Compound & Symmetry & Case & Theory & Remark & Result \\
\hline
GaN (gallium nitride) & - & nearest-neighbor V_Ga–Sc_Ga pair, lowest-energy configuration for each charge state & r²SCAN & the spin is unsure; not checked against measurements & lowest eigenvalue of the elastic dipole tensor in charge state 0 (positive for lattice expansion) 5.7 eV; intermediate eigenvalue of the elastic dipole tensor in charge state 0 (positive for lattice expansion) 11.6 eV; largest eigenvalue of the defect force-dipole tensor at charge 0 (positive when the defect expands the lattice) 11.8 eV \\
H-covered (110) surface of diamond & - & reaction H* + H* → H2(g) (recombinative desorption) at two bonded surface atoms (C-H and C-H), 1.07 nm² surface cell & r²SCAN+rVV10 & this method missed its lab check on barriers; a spin crossing wasn't calculated; its electronic state is in doubt; the saddle may be that of another motion & energy barrier 4.09 eV; reverse barrier from the adsorbed products 0.73 eV \\
polar orthorhombic (Pca21) HfO2 with Si on 3.12% of the cation sites and Ce on 3.12% of the cation sites & - & stress-free, one quasi-random Hf30SiCeO64 cell, uniform polarization reversal with the polar and spacer layers swapping roles & GGA-PBEsol & not checked against measurements; another path to the same state is lower & ferroelectric switching barrier 63.1 meV per formula unit \\
α-quartz SiO2(10-10) with 7.6 vicinal silanols per nm², after adsorbing 1.5 HF per nm² & - & 1.31 nm² surface cell & HSE06//r²SCAN+rVV10 & - & E_HOMO of the slab's top half (vs. vacuum level) -9.22 eV; LUMO level of the upper half of the slab relative to vacuum -1.42 eV \\
free-standing HfO2 slab (parent phase: polar orthorhombic Pca21, orientation: (110), cation layers: 8) & - & [001] polar axis, added O coverage of 1 per 36 Å² on each face, bound as peroxide & one-shot HSE06 on r²SCAN+rVV10 orbitals and geometries & not checked against measurements; the k-mesh can miss a band edge & energy from the valence band maximum to the vacuum level (average of both surfaces) 7.20 eV; electron affinity E_vac − EC (avg. of both sides) 2.52 eV; computed band gap (counting any surface states) 4.7 eV \\
reaction Al(C2H5)3* → Al(C2H5)2* + C2H5* on Al-terminated θ-CuAl2(001) precovered with 1.1 iPr-amd per nm² & - & 1.83 nm² cell, iPr-amd: N,N'-diisopropylacetamidinate & harmonic transition-state theory on rev-vdW-DF2 & this method missed its lab check on clean surfaces' barriers; no saddle was found on the path; may be too fast, as any rise to the separated fragments isn't counted & log10 of the reactive sticking probability at 300 °C, assuming no blocking by the layer 0.0 \\
amorphous Al2O3 with 7.2×10¹⁴ F atoms/cm² & - & ligand transfer F* + SiCl3(CH3) → Cl* + SiFCl2(CH3), which hands Cl to a top Al atom (originally bonded to 2 O and 2 F), 1.11 nm² surface cell & HSE06-D3(BJ)//r²SCAN+rVV10 & not checked against measurements; one patch of a glass that a learned potential made; the surface is metastable, as it has a lower form & energy of the most stable bound configuration located relative to reactants at infinite separation -1.21 eV; energy change from the most tightly bound state found to the separated products 0.92 eV \\
wurtzite ZnS with Cd on 33.3% of the cation sites & - & stress-free, one quasi-random Zn32Cd16S48 cell & r²SCAN+rVV10 & not checked against measurements & cell length a 3.905 Å; unit-cell parameter c 6.392 Å \\
GaAs (gallium arsenide) & - & point defect Bi_Ga, overall spin moment 0 μB when the defect charge is +2, 1 μB when it is +1 & HISS & such barriers missed their lab check, and real ones can be far lower & Marcus activation energy for electron capture by the defect in charge state +2 1.94 eV; classical barrier to hole trapping by the defect in charge state +1, from configuration-coordinate curves 0.26 eV; Eb (Marcus), hole capture, q = +1 0.21 eV \\
the reaction CH2NH* → CH2N* + H* on Al-terminated Ni2Al3(10-11) & - & - & RPBE//rev-vdW-DF2 & not checked against measurements & ΔE_rxn (species adsorbed separately) 0.08 eV \\
SiF2I2* → SiFI2* + F* on the Si/Ti-terminated C54-TiSi2(131) surface (lattice parameters a < b < c) & - & - & harmonic transition-state theory on optB88-vdW//rev-vdW-DF2 & the same calculation in rev-vdW-DF2 missed its lab check on barriers; it probably has a faster way to split; only an estimate, as no saddle converged; a reactant or product has no intact minimum & common logarithm of the rate constant of the back reaction in s⁻¹ per site, at 300 °C and unit coverages -5.1 \\
Te-doped BAs (F-43m, 5.7×10²⁰ cm⁻³, 1.56% of As sites substituted) & - & neutral dopants in a periodic supercell, undoped r2SCAN lattice parameters, without SOC & HSE06 on r²SCAN geometries & this method missed its lab check & computed bandgap shift upon doping, measured between the host-like band edges -0.045 eV \\
hexagonal lanthana & No. 164 & nearest-neighbor N_O–Ge_La pair, charge +1, spin 1/2, on the O site with 4 La at a mean 2.39 Å, about C1 symmetry, nucleus: O with 5 La at 2.41 to 2.90 Å and 1 N at 2.75 Å, 2.75 Å from the atom with the most spin & HSE06 & this charge is never the stable one & principal component of A(¹⁷O) with the smallest absolute value -7.09 MHz; intermediate-magnitude principal value of the ¹⁷O hyperfine tensor -7.33 MHz; oxygen-17 hyperfine interaction tensor eigenvalue farthest from zero -62.7 MHz; core spin-polarisation contribution to A_iso(¹⁷O) 16.4 MHz \\
aqueous conversion of [WO2(C6H5O3)(OH)2]⁻ (distorted octahedral, singlet, ligand bound by 1 carbonyl O and 1 phenolic O) to [WO3(C6H5O3)]⁻ (trigonal bipyramidal, singlet, ligand bound by 1 carbonyl O and 1 phenolic O) & - & balanced by liquid water; ligand, in any protonation state: maltolate & r²SCAN-D4/SMD//B3LYP-D4 with no outer waters & not checked against measurements & standard Gibbs energy difference (products − reactants) at 25 °C 7.3 kJ mol⁻¹ \\
HfZrO4 (HZO) & No. 7 & point defect Fe_Hf, N↑ − N↓ equivalent to 4 μB at q = +2 and 5 μB at q = +1, higher-lying local minimum at q = +1 & r²SCAN & the same atoms are lower as another defect; a lower electronic state was found; from an extrapolated curve; such values missed their lab check & Franck–Condon relaxation energy in charge state +2 after a vertical transition from charge state +1 0.97 eV; electron–phonon coupling strength (Huang–Rhys factor) in charge state +2, from the geometry of charge state +1 25 \\
Ge at the (11-21)[1-100] symmetric tilt grain boundary of hcp Ru & - & solute concentration at the boundary of 1 atom/0.84 nm² & r²SCAN & only its sign was checked against measurements; the host has moments that may be an artifact & solute-induced change in the work of separation per solute atom in the Rice-Wang model, solute staying where cleavage leaves it (negative = embrittling) -1.81 eV; work of separation with solute minus that without, per area (solute not moved to another surface site after cleavage) -0.35 J/m2 \\